1. clean In-adatom InN(0001)-(2×2) surface, reaction Ga(CH3)3(g) → Ga(CH3)2* + CH3* (dissociative adsorption; Ga(CH3)2 goes to the In adatom and CH3 to the In rest atom) at an adatom and the nearest rest atom (bare In and bare In), 1.30 nm² cell: r2SCAN+rVV10 change in zero-point energy from the separated reactants to the product 0.00 eV
2. bare β-Si3N4(0001), reaction SiH2(NEt2)2 → SiH2(NEt2)* + NEt2* (dissociative adsorption), 1.50 nm² cell: r2SCAN+rVV10 (remark: other bonds change too) ZPE contribution to the product energy relative to the separated reactants 0.09 eV
3. hydroxylated rutile-SnO2(110) carrying 4.7 terminal OH nm⁻² and 4.7 bridging OH nm⁻², reaction OH* + NH3 → NH2* + H2O (surface group's replacement), 1.29 nm² cell: r2SCAN+rVV10 (remark: other bonds change too; sensitive to the slab's thickness) zero-point correction to ΔE_rxn, from the separated reactants to the separated products 0.06 eV
4. LiF(100), ligand transfer F* + In(CH3)3 → CH3* + InF(CH3)2, which hands CH3 to a top Li atom (originally bonded to 5 F), 1.18 nm² cell: r2SCAN+rVV10 (remark: the ligand ends on another atom) change in zero-point energy from the separated reactants to the separated products -0.04 eV
5. hydrogen-terminated germanium (111) with one Ge-H bond per top-layer atom, etch step F2(g) → F (on a further Ge) + F (on the site's own Ge), with the surface's Ge-Ge and Ge-Ge (the named bond) parted, and Ge-H formed (the first reaction of F2 near the Ge-Ge back bond of (*Ge)3GeH), 1.25 nm² cell: r2SCAN+rVV10 ΔZPE_rxn (separated reactants → product) 0.02 eV
6. unpassivated GaSb(110) surface, etch step (*Cl)(*SbCl)GaCl2 → the surface without it + GaCl3(g) (GaCl3 leaving; once the site has reacted with 3 Cl2), 1.58 nm² cell: r2SCAN+rVV10 (remark: other bonds change too) zero-point contribution to ΔE_rxn to the separated products -0.02 eV